Simulation summary

Q: What does PET-OMat-S (machine-learned potential) give for CoSn<sub>8</sub> in No. 189?
A: The lowest zone-centre optic mode frequency (negative when imaginary) is 39.06 cm⁻¹.

Q: What does HSE06 hybrid DFT give for the (101) face of La<sub>3</sub>Ag<sub>2</sub>Zn in No. 123 (slab thickness = 10.6 Å) (remark: doubtful)?
A: The density of states N(E) averaged over approximately E<sub>F</sub> ± 0.2 eV is 0.792 states/eV per atom.

Task: estimate the r²SCAN+D3(BJ) result for TaWS<sub>2</sub>Se<sub>2</sub> in No. 8.
Answer: V/N 19.9 Å³/atom

Q: What does r²SCAN-L give for a Cr dopant on an Ir site in L12 NbIr<sub>3</sub> (1/24 substitution)?
A: The density of states N(E) averaged over approximately E<sub>F</sub> ± 0.4 eV is 0.458 states/eV per atom, the spin polarisation in the vicinity of the Fermi level is -3.06 %, the total magnetic moment per cell is 2.436 μB and the maximum site-projected spin moment is 2.414 μB.

Q: What does DFT (PBEsol) give for Cl substituting for O in Sr2MgRhO6 in R-3 (1 in 18) (remark: not the ground state; doubtful)?
A: The density of states N(E) averaged over approximately E<sub>F</sub> ± 0.4 eV is 0.409 states/eV per atom, the spin polarisation in the vicinity of the Fermi level is -10.62 %, the total magnetic moment per cell is 2.577 μB and the maximum site-projected spin moment is 1.077 μB.

Q: What does HSE06 hybrid DFT give for a Zn dopant on a Pt site in PtNi<sub>2</sub>Cu<sub>5</sub> in No. 55 (1/4 substitution)?
A: The density of states N(E) averaged over approximately E<sub>F</sub> ± 0.4 eV is 0.348 states/eV per atom.

Q: What does HISS give for the (100) face of CaSc<sub>2</sub>Pd<sub>2</sub> in No. 127 (slab thickness = 11.7 Å)?
A: The WF is 3.60 eV.

Task: estimate the r²SCAN+rVV10 result for the (110) face of NbVRu<sub>2</sub> in No. 123 (slab thickness = 8.2 Å).
Answer: γ<sub>surf</sub> 3.14 J m-2

Q: What does PET-MAD-S 1.6 (machine-learned potential) give for a Cs dopant on a Rb site in RbF<sub>2</sub> in No. 139 (1/8 substitution)?
A: The substitutional energy is 0.00 eV.

Task: estimate the r²SCAN+D3(BJ) result for the (11-20) surface of SrCu2Se2 in P-3m1 (6.2 Å film).
Answer: E<sub>vac</sub> − E<sub>CBM</sub> 2.32 eV

Task: estimate the HISS result for the (10-11) surface of Ni2CuSn4 in R-3m (7.1 Å film).
Answer: WF 4.50 eV

Q: What does r2SCAN meta-GGA give for Ir<sub>3</sub>Rh in No. 194?
A: The density of states N(E) averaged over approximately E<sub>F</sub> ± 0.4 eV is 1.135 states/eV per atom.